Calculated properties

PET-OMat-S (machine-learned potential) gives ZnHgSTe (space group R3m) a bulk modulus of 42 GPa. DFT-PBE gives Hf2Pb2N3F3 (space group Pmmm) a volume of 15.2 Å³ per atom. DFT-HSE06 predicts that TiSnBa2O6 (space group P4mm) has a calculated smallest direct gap of 4.278 eV. MACE-MPA-0+D3(BJ) (machine-learned potential) predicts that SnTiS2Se2 (space group P3m1) has a shear modulus (Hill average) of 18.02 GPa, a Young's modulus (Hill average) of 45.69 GPa, an elastic constant C11 of 118.1 GPa, an elastic constant C12 of 37.08 GPa, an elastic constant C13 of 6.52 GPa and an elastic constant C33 of 30.92 GPa. DFT-PBEsol predicts that Hg2CaSb2 (space group I4/mmm) (under 8 GPa pressure) (remark: doubtful) has a volume of 24.1 Å³ per atom. r²SCAN+rVV10 predicts that MoAs2 (space group C2/m) has a calculated band gap of 0.00 eV. As measured, it has a band gap of 0 eV (a metal, no gap). DFT-r2SCAN gives Al2GaInSe6 (space group Cm) (remark: doubtful) a hole mass (harmonic mean over directions) of 0.841 m_e. rigid-ion Morse (force field) gives LiNbO3-type TiNiO3 (+2% biaxial strain in (0001), no Poisson relaxation) an energy relative to the unstrained cell of 11.82 meV/atom and a mean in-plane stress, positive in tension of 8.889 GPa. DFT (LDA) gives Ge2VBiS5 (space group P3m1) (remark: doubtful: it includes the strain energy of another functional's geometry) a formation energy of -0.42 eV per atom. MACE-MPA-0 (machine-learned potential) predicts that MgSiO3 (space group R3c) (+1.5% uniaxial strain along [0001]) has an energy relative to the unstrained cell of 1.979 meV/atom and a uniaxial stress, positive in tension of 4.841 GPa. DFT-r2SCAN gives HfZr2TiO8 (space group I-42m) (-1.5% uniaxial strain along [100]) a hole mass (harmonic mean over directions) of 1.656 m_e, an energy relative to the unstrained cell of 2.860 meV/atom and a uniaxial stress, positive in tension of -5.302 GPa. PET-OMat-S (machine-learned potential) gives AlCuCoPt (space group P4mm) a lowest optical phonon at the zone centre (negative if imaginary) of 132.1 cm⁻¹. r²SCAN+D3(BJ) gives stishovite (SiO2) a formation energy of -2.94 eV per atom. As measured, it has a formation enthalpy of -3.0207 eV/atom (stishovite, 298 K). MACE-MPA-0 (machine-learned potential) predicts that Ni9MnFe2 (space group Cmmm) has a shear modulus (Hill average) of 101.0 GPa, a Young's modulus (Hill average) of 260.0 GPa, a Poisson's ratio (Hill average) of 0.287, a longitudinal speed of sound in a polycrystal of 6.291 km/s, a transverse speed of sound in a polycrystal of 3.437 km/s and an elastic Debye temperature of 509.3 K. DFT-PBEsol gives Sc2SbFeO6 (space group Cm) a density of 3.773 g/cm³, a mean distance to the nearest neighbour of 1.927 Å, a lattice constant a of 8.083 Å, a lattice constant b of 5.977 Å, a lattice constant c of 6.622 Å and a β of the conventional cell of 90.68 °. PW91 gives wurtzite AlN (space group P63mc) (+1% biaxial strain in the (10-10) plane, other dimensions held) an electron effective mass of 0.29 electron masses.